According to LDA, a neutral native Al interstitial in Ca2AgGa3Al4 (P-4m2) (30-atom host supercell) has a density of states within about 0.4 eV of the Fermi level of 0.284 states/eV per atom.

At the HSE12s level, a neutral Pd-on-Ni antisite defect (site 3 of 3) in PdNi3Se6 (R3) (30-atom host supercell) shows a density of states within about 0.4 eV of the Fermi level of 0.427 states/eV per atom.

According to HSE06, Mn2CoPtNi8 (P2/m) has a density of states within about 0.4 eV of the Fermi level of 0.266 states/eV per atom, a spin polarisation near the Fermi level of -15.94 % and a largest spin moment on one atom of 3.847 μB.

According to PBEsol, a neutral Ir monovacancy in Y3Ir2Ga9 (C2/m) (28-atom host supercell) has a density of states within about 0.4 eV of the Fermi level of 0.273 states/eV per atom.

According to r²SCAN+SOC, a neutral Ti-on-Mo antisite defect in Ti3MoAl2 (P-3m1) (54-atom host supercell) has a density of states within about 0.4 eV of the Fermi level of 0.584 states/eV per atom.

At the SCAN+rVV10 level, CaMgCu (Pbcm) shows a density of states within about 0.4 eV of the Fermi level of 0.484 states/eV per atom.

At the HSE12 level, a Sb-on-Bi substitution in Au6Sn2Bi (C2/c) (1-in-4 replacement) shows a density of states within about 0.4 eV of the Fermi level of 0.295 states/eV per atom.

At the optB88-vdW level, an As-on-Si substitution in Sc2SiTe (R-3m) (1-in-7 replacement) shows a density of states within about 0.4 eV of the Fermi level of 0.246 states/eV per atom.

According to r²SCAN, a neutral Zr monovacancy in HfZrTaSi6 (P2) (36-atom host supercell) has a density of states within about 0.4 eV of the Fermi level of 0.315 states/eV per atom.

According to r²SCAN, BaEu2Cu6Al3 (C2/m) has a density of states within about 0.4 eV of the Fermi level of 1.194 states/eV per atom, a spin polarisation near the Fermi level of 60.95 %, a highest zone-centre vibration of the computed cell of 328.7 cm⁻¹, a largest spin moment on one atom of 6.871 μB and an energy of mixing from BaCu2Al and EuCu2Al in the R-3m structure of 17.15 meV/atom.

According to r²SCAN+rVV10, Mg5Pt6Ni (Immm) has a density of states within about 0.4 eV of the Fermi level of 0.451 states/eV per atom.

At the optPBE-vdW level, a Bi-on-P substitution (6-fold site) in monoclinic WP2 (1-in-24 replacement) shows a density of states within about 0.4 eV of the Fermi level of 0.354 states/eV per atom.

At the r²SCAN level, Pb2CrReO6 (Fm-3m) (remark: doubtful) shows a density of states within about 0.4 eV of the Fermi level of 0.232 states/eV per atom, a spin polarisation near the Fermi level of -99.54 % and a largest spin moment on one atom of 2.596 μB.

At the r²SCAN level, a B-on-C substitution (next to 6 Ti) in Zr2WTi2C5 (R-3m) (1-in-20 replacement) shows a density of states within about 0.4 eV of the Fermi level of 0.234 states/eV per atom.

According to HSE06, Sn6Sb2TeSe3 (P-1) has a density of states within about 0.4 eV of the Fermi level of 0.403 states/eV per atom.

According to SOGGA, a neutral Pt monovacancy (site 4 of 5) in Pt5S4Se5Te (P3m1) (45-atom host supercell) has a density of states within about 0.4 eV of the Fermi level of 0.331 states/eV per atom.

At the PBEsol level, a Cr-on-Pt substitution in A15 Nb3Pt (1-in-8 replacement) shows a density of states within about 0.4 eV of the Fermi level of 0.985 states/eV per atom.

At the PBEsol level, a neutral Y monovacancy in Y2AgCu4Ga3 (P-4m2) (30-atom host supercell) shows a density of states within about 0.4 eV of the Fermi level of 0.518 states/eV per atom.

According to r²SCAN+rVV10, MoPd12Sn3 (P4/mmm) has a density of states within about 0.4 eV of the Fermi level of 0.413 states/eV per atom, a spin polarisation near the Fermi level of 27.87 % and a largest spin moment on one atom of 1.105 μB.

At the GAM level, TaW8Mo3 (C2/m) shows a density of states within about 0.4 eV of the Fermi level of 0.425 states/eV per atom.

At the LDA level, Zn substituting for Al (site 2 of 2) in D022 VAl3 (I4/mmm) (1 in 27) shows a density of states within about 0.4 eV of the Fermi level of 0.334 states/eV per atom.

At the r²SCAN+rVV10 level, Au5Sn (R32) shows a density of states within about 0.4 eV of the Fermi level of 0.256 states/eV per atom.

According to AM05, CrPd8 (I4/mmm) has a density of states within about 0.4 eV of the Fermi level of 1.377 states/eV per atom, a spin polarisation near the Fermi level of 34.22 % and a largest spin moment on one atom of 2.734 μB.

According to MGGAC, Ta5As2P3 (P-6m2) has a density of states within about 0.4 eV of the Fermi level of 0.145 states/eV per atom.